First-principles data

Al5N4As (space group Cm), O substituting for N (site 1 of 2), 1 in 12 by HISS → average DOS within approximately ±0.4 eV of the Fermi level 0.044 states/eV per atom
CsRbNbCl₄Br₂ (space group I4̄m2, #119) by LDA+SOC → average DOS within approximately ±0.4 eV of the Fermi level 0.777 states/eV per atom
ScAgZn4 (space group P63mc) by HSE06 → average DOS within approximately ±0.4 eV of the Fermi level 0.406 states/eV per atom
α-Ti (space group P6₃/mmc, #194), substitutional lanthanum, 1 in 36 by MS-PBEl → average DOS within approximately ±0.4 eV of the Fermi level 1.210 states/eV per atom
HfV₃Al₂C₂ (space group P3m1, #156), neutral vanadium vacancy (site 3 of 3), 32-atom cell by r²SCAN → average DOS within approximately ±0.4 eV of the Fermi level 0.493 states/eV per atom
RhCo₂NiAg₂ (space group P1, #1) by r²SCAN → average DOS within approximately ±0.4 eV of the Fermi level 0.776 states/eV per atom, spin polarization near E_F -57.75 %, largest local magnetic moment (spin contribution) 2.138 μ_B
CaNi₃Si₂ (space group P6/mmm, #191) by r²SCAN → average DOS within approximately ±0.4 eV of the Fermi level 0.532 states/eV per atom
Ti2PdSi2 (space group C2/m) by WC → average DOS within approximately ±0.4 eV of the Fermi level 0.622 states/eV per atom
ScHf3Ir12 (space group P4/mmm), neutral Hf vacancy (site 2 of 2), 32-atom cell by HISS → average DOS within approximately ±0.4 eV of the Fermi level 0.509 states/eV per atom
Pd9Ni2Te (space group P4/mmm) by r²SCAN (remark: doubtful: the run may have ended in a false, metastable or unconverged electronic or spin state) → average DOS within approximately ±0.4 eV of the Fermi level 1.097 states/eV per atom, spin polarization near E_F -43.60 %, largest local magnetic moment (spin contribution) 1.048 μ_B
YAg₅ (space group F4̄3m, #216), zinc incorporated on the silver sublattice (6-fold site), 1 in 20 by r²SCAN → average DOS within approximately ±0.4 eV of the Fermi level 0.456 states/eV per atom
Sc₄Au₂AgGa (space group R3̄m, #166) by rev-vdW-DF2 → average DOS within approximately ±0.4 eV of the Fermi level 0.890 states/eV per atom
RhPd₃Ge₄ (space group Pm, #6) by r2SCAN+SOC → average DOS within approximately ±0.4 eV of the Fermi level 0.271 states/eV per atom
HfNi₄Si₂ (space group P4₂/mnm, #136), neutral nickel-on-silicon antisite, 28-atom cell by r2SCAN+rVV10 → average DOS within approximately ±0.4 eV of the Fermi level 0.730 states/eV per atom
A15 Ti₃Ir (space group Pm3̄n, #223), magnesium incorporated on the iridium sublattice, 12.5% Mg by r²SCAN → average DOS within approximately ±0.4 eV of the Fermi level 1.266 states/eV per atom
W₃Ag (space group Pm3̄m, #221) by HSE12s → average DOS within approximately ±0.4 eV of the Fermi level 0.444 states/eV per atom